CaZrPd2Pb (space group Cmmm, orthorhombic), under 2 GPa pressure by r2SCAN+rVV10 -> computed energy gap 0.00 eV
Al2PSb (space group P3m1) by LDA (remark: doubtful: the gap is so narrow that the bands may be crossed or inverted) -> computed energy gap 0.11 eV